DFT results

PBEsol, with independent particles run on orthorhombic HfCuSi (Pnma), gap: HSE06 finished: thickness giving an optical density (OD) of 3 at a wavelength of 193 nm = 43 nm, thin-film refractive index (n) at λ = 193 nm = 1.87, k_film(193 nm) = 2.45